Calculated properties

Compound; Space group; System; Method; Remark; Apparent carrier density from the size of the mean Hall coefficient at 295 K [×10²² cm⁻³]; Hall mobility at 295 K per nm of mean free path [cm²/(V s)]
Lu4NiGa12; Im-3m; r²SCAN geometry; PBEsol + Boltzmann transport with a constant mean free path; "the same calculation in r2SCAN missed its lab check; the mean Hall coefficient's sign depends on the scattering that is assumed"; 3.91; 0.483